Computed values

Q: What does DFT (r2SCAN) give for Pd5Se2 (C2/c)?
A: The crystal density is 9.97 g/cm3, the ΔE vs. competing phases is 38 meV per atom, the E<sub>coh</sub> is 3.85 eV atom⁻¹ and the total density of states (TDOS) at E<sub>F</sub> is 0.52 per eV per atom.

Q: What does r2SCAN+U give for Mn<sub>4</sub>NiO<sub>8</sub> (#12)?
A: The crystal density is 4.63 g/cm3 and the ΔE vs. competing phases is 61 meV per atom.